Calculated properties

r2SCAN gives KNa2AlO3 (Pnma) a Vzz at the K nucleus of -4.73 ×10²¹ V/m², a potassium electric field gradient (EFG) asymmetry parameter of 0.17, a modulus of the potassium nuclear quadrupole coupling e²Qq/h of 6.89 MHz, a highest pure quadrupole resonance frequency of potassium of 3.46 MHz, a Vzz at the Na nucleus of 1.04 ×10²¹ V/m² and a sodium electric field gradient (EFG) asymmetry parameter of 0.36.